First-principles data

Q: What does r²SCAN give for WMoGe2Si2 (Amm2) (+1% equibiaxial strain in (001))?
A: The atomic volume is 14.4 A^3/atom.

Experiment gives unstrained La3AgGeS7 (hexagonal, P63) a band gap of 2.5 eV.
Q: What does HSE06@PBE give for La3AgGeS7 (P63) (-2% equibiaxial strain in (0001))?
A: The calculated Eg^dir is 3.347 eV.